Simulation summary

hexagonal SnTbZn (P63/mmc) by DFT (r2SCAN) → EPC constant λ 0.13, share of the total EPC constant due to the three lowest-frequency phonon branches 10 %, superconducting transition temperature neglecting 4f magnetic moments 0.00 K, superconducting transition temperature from an anisotropic calculation without 4f moments 0.00 K, electronic specific heat coefficient γ including electron-phonon enhancement 1.2 mJ/(K² mol of formula units), sum of the spin-up and spin-down DOS at the Fermi energy 0.15 per eV per atom
beta-bismuth niobate, conduction electrons by r2SCAN + spin-orbit coupling → thermoelectric power at 600 K and a carrier density of 1e+18 cm⁻³ -770 uV/K, thermoelectric power at 600 K and a carrier density of 1e+19 cm⁻³ -572 uV/K, thermoelectric power at 600 K and a carrier density of 1e+20 cm⁻³ -374 uV/K, thermoelectric power at 600 K and a carrier density of 1e+21 cm⁻³ -178 uV/K
cubic Ag3O12Ti4Y (Im-3) by DFT (r2SCAN) (remark: without LO-TO splitting) → highest Γ-point phonon frequency 742 cm-1
Cd2Sn2Sb3P (C2), at 600 K by r2SCAN+rVV10 → lattice thermal conductivity along the a axis 2.0 W m-1 K-1, lattice contribution to the b-axis thermal conductivity 2.0 W m-1 K-1, lattice thermal conductivity along the c axis 1.9 W m-1 K-1
trigonal BaMgO8Si2Sr2 (P-3m1), conduction electrons by HSE06 + spin-orbit coupling → thermoelectric power at 300 K and a carrier density of 1e+18 cm⁻³ -380 uV/K, thermoelectric power at 300 K and a carrier density of 1e+19 cm⁻³ -191 uV/K, thermoelectric power at 300 K and a carrier density of 1e+20 cm⁻³ -57 uV/K
Bi2AlSe2BrCl4 (P-1) by r2SCAN and r2SCAN+rVV10 → maximum polar LO phonon wavenumber 541 cm-1
monoclinic Pd2P2O7 (palladium pyrophosphate) (C2/c), hole-type charge carriers by r2SCAN + spin-orbit coupling (remark: The undoped crystal's own electrons and holes change the coefficient by 10 μV/K or more up to 10¹⁹ per cm³ at 900 K, and the second set's often at heavier doping and lower temperature too. Those values, of which some even have their sign reversed, hang on the gap, and on giving electrons and holes the same relaxation time. r2SCAN usually makes a gap too narrow. HSE06 gives these bands a gap of 2.85 eV; The holes are so heavy that they may hop rather than move in bands, which the calculation assumes) → (PF/τ)_max (300 K) 6.2 ×10¹⁰ W/(m K² s), (PF/τ)_max (600 K) 5.7 ×10¹⁰ W/(m K² s), (PF/τ)_max (900 K) 5.2 ×10¹⁰ W/(m K² s)
ZnAu2O4 (I41/a), holes by r2SCAN + spin-orbit coupling → thermoelectric power at 300 K and a carrier density of 1e+18 cm⁻³ 707 uV/K, thermoelectric power at 300 K and a carrier density of 1e+19 cm⁻³ 508 uV/K, thermoelectric power at 300 K and a carrier density of 1e+20 cm⁻³ 311 uV/K, thermoelectric power at 300 K and a carrier density of 1e+21 cm⁻³ 121 uV/K